{"compound": "Pt₄Ru₅", "space_group": "I4/mmm", "system": "(100) facet, slab thickness = 8.1 Å", "method": "r2SCAN", "specific surface energy [J/m²]": 2.75}
{"compound": "SnScSr", "space_group": "P4/nmm", "system": "(100) facet, slab thickness = 7.2 Å", "method": "PBEsol", "specific surface energy [J/m²]": 0.93}